Within r²SCAN, of the electrons alone, at long wavelengths, RbIBrCl (#8) is found to have a birefringence of 0.807 and a refractive index of 1.913.
Within DFT (PBE), Ca$_{2}$Cd$_{3}$ (#127) is found to have a net magnetic moment of 0.00 μB/atom.